DFT results

When Mg2CuHgO4 (R3m) is calculated with PBE+D3(BJ), the density of states within about 0.2 eV of the Fermi level is 0.227 states/eV per atom, the spin polarisation near the Fermi level is -91.78 % and the largest spin moment on one atom is 0.619 μB.